DFT results

- amorphous InGaZnO4, In atom (bonded to 5 O at 2.04 to 2.33 Å), defect-free, quenched sample 6: r2SCAN with semicore states (remark: such values missed their lab check, which had only other elements; a learned potential made the glass) indium-115 quadrupolar coupling C_Q 321 MHz
- a-SiO2 with 4.1 OH/nm², etch step (*O)2SiF(OH) + HCl(g) → (*O)SiClF(OH) + *OH (HCl breaking the Si-O back bond), site with one Si atom initially bonded to one F (1.59 Å) and three O (1.59, 1.61, 1.63 Å), 1.45 nm² surface cell: transition-state theory on ωB97M-V//r2SCAN+rVV10 with a CCSD(T) cluster correction (remark: r2SCAN+rVV10 missed its lab check on barriers; one patch of a glass that a learned potential made; one site of one small amorphous model; the reference surface relaxed to a lower form; the surface is metastable, as it has a lower form) log10(rate/s⁻¹) per free site, from the gas at 1 Torr and 25 °C -17.2, log10(rate/s⁻¹) per free site, from the gas at 1 Torr and 250 °C -8.9, log10(rate/s⁻¹) per free site, from the gas at 1 Torr and 600 °C -4.4, log10 of the surface reaction rate constant in s⁻¹ at 25 °C, from the adsorbed state -13.3, log10 of the surface reaction rate constant in s⁻¹ at 250 °C, from the adsorbed state -2.4, log10 of the surface reaction rate constant in s⁻¹ at 600 °C, from the adsorbed state 3.4